Computed values

At the rVV10 level, La5YCl6 (space group Cm, monoclinic) shows an average distance from Y to its 3 nearest neighbors of 2.709 Å and an average distance from La to its 3 nearest neighbors of 2.951 Å.